Q: What does PBEsol give for Si replacing P (SiP) (site 3 of 3) in Pt4SrP6 (C2/c) (1-in-24 replacement)?
A: The ΔE_sub is 0.86 eV.

Task: estimate the LDA result for the (11-20) Co7Fe surface (P-6m2) (3.7-Å-thick slab).
Answer: magnetic moment per atom 1.97 μB/atom

Q: What does PBEsol give for MnUBa2S6 (Fm-3m)?
A: The E_form is -1.51 eV/atom.

Task: estimate the r²SCAN result for a freestanding sheet of GeSbTe3 (P2_1/m) (2-layer stack).
Answer: vacuum work function 4.98 eV

Q: What does HSE12s give for the (10-10) MnTaGe surface (P-62m) (11.1-Å-thick slab)?
A: The density of states within about 0.2 eV of the Fermi energy is 0.320 states/eV per atom, the near-EF spin polarization is 3.22 % and the largest atomic spin magnetic moment is 4.055 μB.

Task: estimate the r2SCAN+D3(BJ)-ATM result for As replacing Te (AsTe) in Ra2TeF2 (I4/mmm) (1-in-5 replacement) (remark: doubtful: the cell's symmetry or starting geometry may have kept it from a lower structure).
Answer: theoretical highest occupied to lowest unoccupied eigenvalue gap 0.000 eV

Task: estimate the r²SCAN result for Ag substituting for Au (next to 6 Al) in Sr2Au5Al5 (Pmmm) (1 in 10).
Answer: unit cell dimension a 4.362 Å, unit cell dimension b 5.551 Å, unit-cell edge length c 9.949 Å, average of the 6 shortest interatomic distances from the doping site 2.760 Å and volume change per atom 0.170 %

Task: estimate the PBEsol result for the (110) FeCrSb4 surface (P2/m) (11.1-Å-thick slab).
Answer: density of states within about 0.2 eV of the Fermi energy 0.701 states/eV per atom, near-EF spin polarization -34.41 % and largest atomic spin magnetic moment 2.865 μB